Calculations on Al3Ru4Ti in #139 with HSE06 yield a lowest optical phonon at the zone centre (negative if imaginary) of 156.0 cm⁻¹.

With HSE06, we obtain for Ti4BN3 in Pm-3m a bulk modulus of 281 GPa.

As measured, ZnTiO3 (R-3) has a band gap of 3.06 eV. With r²SCAN, we obtain for LiNbO3-type ZnTiO3 in R3c a computed band gap of 3.28 eV.

With PBEsol, we obtain for PdPtSb2 in #164 a density of states within about 0.2 eV of the Fermi level of 0.487 states/eV per atom, a Drude plasma energy (mean over directions) of 6.445 eV, a Drude plasma energy (in the basal plane) of 6.676 eV, a Drude plasma energy (along c) of 5.958 eV, a resistivity times mean free path, ρλ (mean over directions) of 10.11 10⁻¹⁶ Ω m² and a resistivity times mean free path, ρλ (in the basal plane) of 9.551 10⁻¹⁶ Ω m².